Calculated properties

1,3-dimethylimidazol-2-ylidene adsorbed on amorphous SiO2 with 4.1 OH per nm² (coverage 0.69 per nm², reacted: C5H9N2 (with H from the surface, unbound)) was studied in RPBE-D3//r2SCAN+rVV10 (remark: the same calculation in r2SCAN+rVV10 missed its lab check; one small patch, and a learned potential made the glass; the surface is metastable, as it has a lower form; other products may be lower), where its E_ads for reactive adsorption from the gas phase (negative if exothermic) equals -2.26 eV.

Within rev-vdW-DF2//r2SCAN+rVV10, XeF2 on the 2×1 reconstructed Si(100) surface terminated by one H per dimer atom (coverage 0.85 per nm², reacted: split into Xe (unbound) and 2 × F (on Si), 2 Xe-F bonds opened) (remark: not checked against measurements; other products may be lower) is found to have an E_ads for reactive adsorption from the gas phase (negative if exothermic) of -6.13 eV.

bare m-HfO2(-111) with adsorbed HF (coverage 0.76 per nm², reacted: split into F (on Hf) and H (on O), 1 F-H bond opened) was studied in RPBE-D3//r2SCAN+rVV10 (remark: not checked against measurements), where its E_ads for reactive adsorption from the gas phase (negative if exothermic) equals -1.81 eV.